Simulation summary

With DFT-PBEsol, we obtain for ScCoSi (Pnma, #62) (-1.5% uniaxial strain along [100]) a strain energy per atom of 1.695 meV atom⁻¹ and a uniaxial tensile stress (negative in compression) of -2.666 GPa.
With PBE+D3(BJ), we obtain for MoSSe (P3̄m1, #164) (-3% biaxial strain in the (0001) plane) a strain energy per atom of 28.20 meV atom⁻¹ and an average in-plane stress (σxx + σyy)/2 (tensile > 0) of -8.386 GPa.
Calculations on BN (P-6m2) (+3% uniaxial strain along [11-20]) with DFT (LDA) yield a strain energy per atom of 19.39 meV atom⁻¹ and a uniaxial tensile stress (negative in compression) of 24.85 GPa.
Calculations on Ge₂As₂Te₅ (P3̄m1, #164) (+1.5% uniaxial strain along [11-20]) with rev-vdW-DF2 yield a strain energy per atom of 1.305 meV atom⁻¹ and a uniaxial tensile stress (negative in compression) of 1.027 GPa.